Compound, Space group, Case, Functional, Result, measured
CuZnS2, P3m1, -, r2SCAN meta-GGA, volumetric mass density 4.36 g/cm³; energy relative to competing phases 27 meV per atom; cohesion energy 3.43 eV atom⁻¹; DOS at the Fermi level 0.45 per eV per atom, -
Ni7AlSb2, C2/m, -, r2SCAN meta-GGA, net magnetization 0.00 Bohr magnetons per atom, -
RaAl4, I4/mmm, H_i center, r2SCAN meta-GGA, binding energy (BE) of one additional H atom -0.19 eV; V(host + one H atom) − V(host) 4.9 Å3; net cell magnetic moment change ΔM for one added H atom 0.00 Bohr magnetons, -
"Si, doped with 10^19.15 cm⁻³ B and 10^19.1 cm⁻³ As, grown at 700 °C", -, -, VASP (PBEsol with hybrid band edges), decimal logarithm of the hole number density per cubic centimetre 18.19; acceptor depth 0.0274 eV; supersaturation Δμ 0.0358 eV, -
AcSBr, Pnma, (100) face, r²SCAN+rVV10, E_surf 0.59 J/m2, -
(F + N)/Si(111) at coverages θ_F = 2/3 and θ_N = 1/3, -, -, VASP (PBE), energy change upon grafting -0.116 eV per site; ionization energy I 5.92 eV; Eea 5.35 eV, -
CaBeO2, I-42d, -, r2SCAN meta-GGA, ΔEf -2.91 eV atom⁻¹, -
LiCuSe, P4/nmm, -, HSE06 hybrid DFT, calculated energy band gap 1.81 eV, -
orthorhombic antiperovskite Ba3SiO, -, -, r²SCAN+rVV10, ΔEf -1.45 eV atom⁻¹, -
RbPt2Ge2, Fmmm, -, GGA-PBE, mean atomic volume 25.6 A^3/atom, -
alpha-MoB2, -, -, r2SCAN meta-GGA, ΔEf -0.28 eV atom⁻¹, "formation enthalpy = -96.2 kJ/mol (hexagonal, 298 K)"
GeS, P4/nmm, -, r²SCAN+D4, ΔEf -0.05 eV atom⁻¹, GeS (Pnma): formation enthalpy = -69 kJ/mol (298 K)